Computed values

FeCo3Si4 (R3)
functional: r2SCAN meta-GGA
lattice constant a: 6.226 angstrom
unit-cell edge length c: 7.600 angstrom

2H-MoS2 (P63/mmc), Pd substituting for Mo, 1 in 18
functional: r2SCAN+D3(BJ)
lattice constant a: 3.189 angstrom
unit-cell edge length c: 12.30 angstrom
mean dopant-site bond length (CN = 6): 2.453 angstrom
ΔV/V (per-atom volumes): 0.751 %

ScIn3S6 (R3), S-site As (As_{S}) (site 2 of 2), 1 in 18
functional: r2SCAN meta-GGA
lattice constant a: 6.578 angstrom
unit-cell edge length c: 17.82 angstrom
mean dopant-site bond length (CN = 4): 2.759 angstrom
ΔV/V (per-atom volumes): 1.306 %

Pd5InSe (P4/mmm), In-site Sn (Sn_{In}), 1 in 4
functional: r2SCAN meta-GGA
lattice constant a: 4.047 angstrom
unit-cell edge length c: 7.087 angstrom
mean dopant-site bond length (CN = 12): 2.830 angstrom
ΔV/V (per-atom volumes): 0.251 %

K2AgNiBr6 (R-3)
functional: DFT (PBEsol)
lattice constant a: 7.311 angstrom
unit-cell edge length c: 17.33 angstrom
theoretical density: 4.496 g cm⁻³
average nearest-neighbour interatomic distance: 2.650 angstrom
closest atom–atom distance: 2.453 angstrom

BaRuIrO6 (P312)
functional: r2SCAN meta-GGA
lattice constant a: 5.317 angstrom
unit-cell edge length c: 5.523 angstrom
theoretical density: 6.467 g cm⁻³
average nearest-neighbour interatomic distance: 2.023 angstrom
average distance d_avg from Ba to the 6 nearest atoms: 2.689 angstrom

VRh6Ga (P4/mmm), Ni substituting for Rh (next to 8 Rh and 4 V), 1 in 24
functional: r2SCAN meta-GGA
lattice constant a: 3.790 angstrom
unit-cell edge length c: 7.529 angstrom
mean dopant-site bond length (CN = 12): 2.624 angstrom
ΔV/V (per-atom volumes): -0.692 %

A15 Ti3Au, Au-site Pd (Pd_{Au}), 1 in 16
functional: r2SCAN meta-GGA
lattice constant a: 5.080 angstrom
mean dopant-site bond length (CN = 12): 2.823 angstrom
ΔV/V (per-atom volumes): -0.144 %

ScIn3Al4N8 (P3m1), In-site Ga (Ga_{In}) (site 3 of 3), 1 in 9
functional: r2SCAN meta-GGA
lattice constant a: 3.299 angstrom
unit-cell edge length c: 21.44 angstrom
mean dopant-site bond length (CN = 4): 1.933 angstrom
ΔV/V (per-atom volumes): -1.449 %

Al (P31m)
functional: DFT (PBEsol)
lattice constant a: 7.767 angstrom
unit-cell edge length c: 2.854 angstrom

ScZr4 (C2/m)
functional: r2SCAN meta-GGA
lattice constant a: 10.19 angstrom
b: 4.506 angstrom
unit-cell edge length c: 7.208 angstrom

InGa5N3As3 (P3m1), N-site Si (Si_{N}) (site 1 of 3), 1 in 12
functional: r2SCAN meta-GGA
lattice constant a: 3.683 angstrom
unit-cell edge length c: 18.35 angstrom
mean dopant-site bond length (CN = 4): 2.350 angstrom
ΔV/V (per-atom volumes): 3.480 %

Ta2NbIn2S6 (C2), Cl substituting for S, 1 in 18
functional: DFT (PBEsol)
lattice constant a: 9.925 angstrom
b: 5.731 angstrom
unit-cell edge length c: 8.643 angstrom
mean dopant-site bond length (CN = 3): 2.511 angstrom
ΔV/V (per-atom volumes): 0.835 %

Sc2Cu2Zn3 (C2/m), Zn-site Al (Al_{Zn}) (12-fold site), 1 in 12
functional: r2SCAN meta-GGA
lattice constant a: 9.096 angstrom
b: 4.124 angstrom
unit-cell edge length c: 6.349 angstrom
mean dopant-site bond length (CN = 12): 2.817 angstrom
ΔV/V (per-atom volumes): 0.447 %

BaAu2Ga2 (P4/nmm)
functional: r2SCAN meta-GGA
lattice constant a: 4.659 angstrom
unit-cell edge length c: 10.51 angstrom

La2Au4ZnGa3 (C222), La-site Y (Y_{La}), 1 in 6
functional: r2SCAN meta-GGA
lattice constant a: 6.294 angstrom
b: 6.310 angstrom
unit-cell edge length c: 10.37 angstrom
mean dopant-site bond length (CN = 16): 3.380 angstrom
ΔV/V (per-atom volumes): -1.018 %